HSE06 on r2SCAN geometries run on amorphous InGaZnO4 of low density (4.75 g/cm³), O atom (bonded to 1 In, 2 Ga and 1 Zn; 3.84 Å from the defect) at interstitial H (charge -1; as a hydroxyl; nearest metals Ga at 2.5 Å, Zn at 2.7 Å, In at 2.8 Å, In at 3.1 Å and In at 3.1 Å) (remark: such values missed their lab check; a learned potential made the glass; metals trap two of the electrons, and in HSE06 such forms are almost never as stable as charge +1; includes a lasting rearrangement of the glass) finished: quadrupole coupling C_Q of ¹⁷O = -3.52 MHz
HSE06 on r2SCAN geometries run on amorphous In-Ga-Zn oxide (In:Ga:Zn = 1:3:2), O atom (bonded to 2 In and 1 Ga; 3.19 Å from the defect) at an O vacancy holding one H (charge -1; as H on metal; the missing O was bonded to 1 In, 1 Ga and 1 Zn; nearest metals Zn at 1.5 Å, Ga at 1.6 Å, In at 2.4 Å, Ga at 3.1 Å and Zn at 3.3 Å) (remark: such values missed their lab check; a learned potential made the glass; the structure isn't a minimum in HSE06; metals trap two of the electrons, and in HSE06 such forms are almost never as stable as charge +1) finished: quadrupole coupling C_Q of ¹⁷O = 5.24 MHz